BEEF-vdW on rev-vdW-DF2 geometries predicts that an ordered monolayer of the carboxylic acid C13H26O2 (R-COOH → RCOO* + ½ H2, R = dodecyl) on bare CoSi2(111), ending in a Si-Co-Si trilayer (remark: not checked against measurements; a small difference, which magnifies errors; at one density or more, includes a rearrangement of the surface) has a differential reaction energy per molecule from 4.10 to 5.47 molecules/nm² (negative = favorable) of 3.8 eV. rev-vdW-DF2 predicts that the reaction RhCl(PF3)2* + Al* → Rh(PF3)2* + AlCl* on Rh(100) (remark: this method puts whole depositions too far uphill; a bond is so stretched that an adsorbate may be little more than its pieces; a ligand is bound by another atom than usual) has a reaction energy with each species adsorbed separately of -0.43 eV. r²SCAN+rVV10 predicts that a shorted capacitor of polar (Pca21) Hf0.5Zr0.5O2 (001) between Mo(110) electrodes (8 cation planes thick, ordered alloy, bcc Mo strained to fit the film, abrupt single-domain model, polarization counted from cubic fluorite, with Sr in place of all the outermost cations and 1 O removed for each outermost cation at its top interface) (remark: not checked against measurements) has a difference in average electron barrier height of the two interfaces (polarization up minus down) of 0.37 eV, an energy asymmetry between the polar states, E(P_up) − E(P_down) of -0.44 J/m² and a top-electrode voltage needed to cancel the built-in energy bias between the two polarities, to first order of 0.39 V. HSE06 hybrid DFT predicts that substitutional aluminum on the silicon site in zirconium(IV) silicate [No. 141] (charge +1, spin 1, about C2 symmetry, nucleus: Zr with 8 O at 2.06 to 2.30 Å, 2.22 Å from the atom with the most spin, mean of 2 alike) (remark: a lower, rearranged state exists) has an atomic spin population (Voronoi partitioning) of -0.011 electrons, a s-projected spin magnetization within the atom's PAW sphere of -0.002 electrons, a PAW-sphere p spin population of the atom of -0.001 electrons and a d-projected spin magnetization within the atom's PAW sphere of -0.008 electrons. ωB97M-V/C-PCM//B3LYP-D4 predicts that the aqueous cleavage of the Si-Ge bond of SiH-Ge at a corner of a ten-atom cage cut from silicon and capped with H, as on a (111) face, with Si elsewhere (a cluster model of SiGe) by F⁻ (with 3 extra explicit water molecules and 1 M etchant, via an associative route) (remark: this method missed its lab check) has a Gibbs energy ΔG of the post-reactive complex relative to the reactants at infinite separation (25 °C) of 10.2 kJ mol⁻¹. rev-vdW-DF2//r²SCAN+rVV10 predicts that Br-covered Mo(211) at a coverage of 12.4 Br atoms/nm², starting from the clean surface (periodic surface cell, 0.97 nm² in area) (remark: a rebuilt layer, which a real surface needn't reach; r2SCAN+rVV10 missed its lab check on level shifts; r2SCAN+rVV10's magnetism here may be an artefact) has a work function of 5.71 eV and a work function change relative to the unmodified surface of 1.36 eV. PBE0-D3(BJ)//ωB97X-D3(BJ) predicts that the reactant complex of the gas-phase insertion WO2Cl2 + GeH2 → WO2(GeH2Cl)Cl (singlet) (remark: not checked against measurements) has a ΔH_298 with respect to the isolated reactants of -102.2 kJ mol⁻¹. LAK on r²SCAN geometries predicts that an O atom (bonded to 2 In and 1 Zn; 3.06 Å from the defect) at an O vacancy holding two H (charge +2; as one H on metal and a hydroxyl; the missing O was bonded to 2 In and 1 Ga; nearest metals Ga at 1.8 Å, In at 2.3 Å, In at 2.4 Å, Zn at 3.4 Å and Zn at 3.7 Å) in amorphous InGaZnO_x (In/Ga/Zn molar ratio 5/1/6) (remark: such values missed their lab check; a learned potential made the glass) has a ¹⁷O QCC (C_Q) of 5.87 MHz. TASK gives extra O atom at an interstitial site near the amorphous Al2O3/amorphous InGaZn4O7 interface (5.1 Å deep in the amorphous Al2O3 measured from interface #1, number of Al bonds 3 for charge 0 e and 3 for charge -2 e) (remark: one site in one model; the defect moves or rebonds away from this site; not converged with the cell's size; the same calculation in HSE06 missed its lab check) a thermodynamic charge-state transition energy (-1/-2) measured from the valence band top of amorphous InGaZn4O7 of 1.13 eV. r2SCAN meta-GGA gives P21/c-phase Hf0.5Zr0.5O2 with 12.5% of the cation sites taken by Y and 6.25% of the anion sites taken by F (σ = 0, single SQS configuration, Hf14Zr14Y4O60F4) (remark: not checked against measurements) an energy above the polar orthorhombic phase (Pca2_1) of -45.5 meV per formula unit. HSE06-D3(BJ)//r²SCAN+rVV10 gives the reaction Si2H6(g) → SiH3* + SiH3* (dissociative adsorption; SiH3 goes to the In atom and SiH3 to the Sb atom) at two bonded surface atoms (bare In and bare Sb) on clean InSb(110) (1.80 nm² cell) (remark: not checked against measurements) an E_ads of the unreacted molecule (negative = bound) of -0.73 eV and a reaction energy relative to the separated reactants of -0.96 eV. r²SCAN+rVV10 gives t-phase Hf0.5Zr0.5O2 (space group P42/nmc) with 6.25 cation% Ba and 6.25 cation% W (σ = 0, single SQS configuration, Hf14Zr14Ba2W2O64) (remark: the tetragonal cell is distorted, and is tetragonal only on average) a Ba effective coordination number of 7.9, a mean bond length at Ba sites of 2.562 Å, a Hf effective coordination number of 6.4, a mean bond length at Hf sites of 2.126 Å, a Zr effective coordination number of 6.7 and a mean bond length at Zr sites of 2.159 Å.